Calculated properties

compound, case, theory, remark, result
an extra N atom in amorphous Ta4N, mean over cells, DFT-r2SCAN, "not checked against measurements; exchange with the host's own atoms wasn't searched, and may be easier; a learned potential made the glass", zero-point correction to the activation energy of permeation (from N2 gas) -0.01 eV; zero-point correction to the activation energy of diffusion -0.03 eV
excess fluorine atom in a-W₃₆Si₁₄N₅₀, averaged over structural models, DFT-r2SCAN, "not checked against measurements; a cell of the glass isn't fully settled; the settled glass's own saddles weren't calculated, which makes the barrier unsure; an unconverged hop may be higher; a learned potential made the glass", zero-point correction to the activation energy of permeation (from F2 gas) 0.03 eV